Calculated properties

first transition state in the aqueous cleavage of the Sn-O bond of Sn(CH3)(OH)2-OSn(OH)2CH3 (a cluster model of a tin-oxo resist) by NH3, 3 further explicit waters, etchant at 1 mol/L, a path on which the metal first binds the new group; at this point: Sn-N forms by ωB97M-V/SMD//B3LYP-D4 -> Sn-O Wiberg bond order (bond to the leaving group) 0.52, intrinsic atomic orbital charge on the leaving O -0.86 e
the second intermediate in the aqueous cleavage of the Sn-O bond of Sn(CH3)2(OH)-OSn(OH)2CH3 (a cluster model of a tin-oxo resist) by HF2⁻, 3 further explicit waters, etchant at 1 mol/L, a path on which the metal first binds the new group; at this point: with the bond whole and a new group other than water on the metal by ωB97M-V/SMD//B3LYP-D4 -> Sn-O Wiberg bond order (bond to the leaving group) 0.62, intrinsic atomic orbital charge on the central Sn 1.76 e, intrinsic atomic orbital charge on the leaving O -1.01 e
third transition state (TS3) on the pathway in which HF2⁻ attacks SnF3-OSn(OH)3 (a cluster representing SnO2) in water and cleaves its Sn–O bond, 3 further explicit waters, etchant at 1 mol/L, a path on which the metal first binds the new group; at this point: Sn-O breaks by ωB97M-V/SMD//B3LYP-D4 -> Sn-O Wiberg bond order (bond to the leaving group) 0.14, intrinsic atomic orbital charge on the central Sn 2.11 e, intrinsic atomic orbital charge on the leaving O -0.91 e